Calculated properties

r2SCAN+rVV10 run on hexagonal ScAl3C3 (0001)/hexagonal ZnO (0001)B, fit 2 finished: interfacial work of separation = 3.79 J/m², d_min (film–substrate) = 2.09 Å
r2SCAN+rVV10 run on cubic SrHg (100)/tetragonal PaAs2 (001) finished: interfacial work of separation = 1.37 J/m², d_min (film–substrate) = 2.90 Å, contact potential difference V_CPD = -0.650 eV
r2SCAN+rVV10 run on rhombohedral CuGaO2 (01-12)/matlockite-type BaHCl (001) finished: interfacial work of separation = 0.489 J/m², d_min (film–substrate) = 2.48 Å, interface dipole potential step ΔV = 0.212 eV
r2SCAN+rVV10 run on 3C-Ag (111)/hexagonal MgTe (10-10) (remark: this method failed a lab check: work of separation) finished: interfacial work of separation = 0.832 J/m²
r2SCAN+rVV10 run on trigonal Se (10-10)/cubic InP (111)B finished: interfacial work of separation = 0.775 J/m², d_min (film–substrate) = 2.26 Å, interface dipole potential step ΔV = -0.0380 eV
r2SCAN+rVV10 run on bct In (110)/hexagonal CrSb (10-11), fit 4 finished: interfacial work of separation = 1.61 J/m², d_min (film–substrate) = 2.82 Å, contact potential difference V_CPD = 0.471 eV
r2SCAN+rVV10 run on hexagonal CuScO2 (10-10)/tetragonal Bi2O2Se (101) finished: interfacial work of separation = 0.431 J/m², d_min (film–substrate) = 2.27 Å, interface dipole potential step ΔV = 0.270 eV
r2SCAN+rVV10 run on R-3c InF3(01-12) on P-4m2 InGaSb2(100) [zincblende (110)] finished: interfacial work of separation = 0.833 J/m², d_min (film–substrate) = 1.90 Å, interface dipole potential step ΔV = 0.293 eV